Simulation summary

Task: estimate the PBEsol result for Pb2CuWO6 in C2/m.
Answer: max. atomic spin moment m_s 0.573 Bohr magnetons

Task: estimate the PET-OMat-S (machine-learned potential) result for LaAuZnAs2 in P3m1.
Answer: volume 23.2 Å³ per atom

Task: estimate the HSE06 result for GdCu2 in Imma (+1.5% biaxial strain in the (001) plane).
Answer: calculated band gap 0.00 eV

Q: What does rev-vdW-DF2 give for xenon in Fm-3m (P = 8 GPa)?
A: The electron effective mass m* is 0.41 m_0.

Q: What does PBEsol give for Li2ZnSnS4 in P-42c?
A: The electron effective mass m* is 0.32 m_0.

Task: estimate the r2SCAN result for Fe2CoPd3Ni2 in R3m.
Answer: net spin moment 1.29 Bohr magnetons per atom

Q: What does HSE06+D3(BJ) give for C10H18Br2N4S2Sn in P-1 (+2.4% uniaxial strain parallel to [010]) (remark: doubtful: the cells may differ in a second way, such as a distortion that only some of them made, so their differences needn't come from the stated change)?
A: The calculated minimum direct energy gap is 4.638 eV.

Q: What does PBEsol give for CaB2Se4 in Cccm?
A: The wavenumber of the lowest-lying optical phonon at the Brillouin zone centre (negative if imaginary) is 55.26 cm^-1, the mean high-frequency relative permittivity is 6.661 and the isotropically averaged refractive index n(λ → ∞) is 2.581.